LaNiSi [I41md], -1.5% biaxial strain in the (001) plane
functional: PET-OMat-S (machine-learned potential)
strain energy: 2.606 meV atom⁻¹
average of the two in-plane principal stresses (tension taken as positive): -1.359 GPa

TaTi4C5 [R-3m, no. 166], +0.75% (0001) biaxial strain
functional: PET-MAD-S 1.6 (machine-learned potential)
strain energy: 1.762 meV atom⁻¹
average of the two in-plane principal stresses (tension taken as positive): 3.635 GPa

Cs2LiAsI6 [P4/mmm, no. 123], +1% (001) biaxial strain
functional: PET-MAD-S 1.6 (machine-learned potential)
strain energy: 0.775 meV atom⁻¹
average of the two in-plane principal stresses (tension taken as positive): 0.300 GPa

MgAl2O4 [R3m, no. 160], -0.5% (0001) biaxial strain
functional: rigid-ion Morse (force field)
strain energy: 0.628 meV atom⁻¹
average of the two in-plane principal stresses (tension taken as positive): -2.175 GPa

Hf3TaTi2N6 [C2/m, no. 12], -4.5% biaxial strain parallel to (001), zero out-of-plane strain
functional: PET-OMAD-S (machine-learned potential)
strain energy: 102.9 meV atom⁻¹
average of the two in-plane principal stresses (tension taken as positive): -38.48 GPa

rhombohedral Sb [R-3m, no. 166], sheared by +4.5% between the [0001] and [1-100] axes
functional: LDA
strain energy: 7.650 meV atom⁻¹
τ_shear: 1.780 GPa

AsCl3 [P2_12_12_1, no. 19], -2% uniaxial strain parallel to [001]
functional: rev-vdW-DF2
strain energy: 0.625 meV atom⁻¹
stress along the uniaxial loading direction (positive for tension): -0.350 GPa

2H-SiGe, +1.2% (0001) biaxial strain
functional: PBEsol
strain energy: 3.773 meV atom⁻¹
average of the two in-plane principal stresses (tension taken as positive): 2.321 GPa

Pt2GeSi [Pmn21], -1% biaxial strain in the (010) plane
functional: SevenNet-l3i5 (machine-learned potential)
strain energy: 1.022 meV atom⁻¹
average of the two in-plane principal stresses (tension taken as positive): -1.018 GPa

Sr2ZrTiO6 [I4/m, no. 87], -0.75% (100) biaxial strain
functional: rigid-ion Morse (force field)
strain energy: 1.510 meV atom⁻¹
average of the two in-plane principal stresses (tension taken as positive): -2.488 GPa

MgZnTe2 [P-4m2, no. 115], +3% biaxial strain parallel to (001), zero out-of-plane strain
functional: PBE
strain energy: 13.32 meV atom⁻¹
average of the two in-plane principal stresses (tension taken as positive): 2.193 GPa

WMoS2Se2 [P-3m1], -0.5% uniaxial strain along [1-100]
functional: PET-MAD-S 1.6+D3(BJ) (machine-learned potential)
strain energy: 0.256 meV atom⁻¹
stress along the uniaxial loading direction (positive for tension): -0.927 GPa

Zn2SSe [R3m, no. 160], +2.4% uniaxial strain parallel to [0001]
functional: PW91
strain energy: 3.925 meV atom⁻¹
stress along the uniaxial loading direction (positive for tension): 2.458 GPa

SrHfO3 [P4/mbm, no. 127], -3% (110) biaxial strain
functional: PBE
strain energy: 31.18 meV atom⁻¹
average of the two in-plane principal stresses (tension taken as positive): -12.66 GPa

TaP [I41md], -3% uniaxial strain along [100]
functional: PBEsol
strain energy: 12.18 meV atom⁻¹
stress along the uniaxial loading direction (positive for tension): -7.981 GPa

Ta3Nb2C5 [C2/m, no. 12], +2.4% biaxial strain parallel to (001), zero out-of-plane strain
functional: PET-OMat-S (machine-learned potential)
strain energy: 27.42 meV atom⁻¹
average of the two in-plane principal stresses (tension taken as positive): 15.34 GPa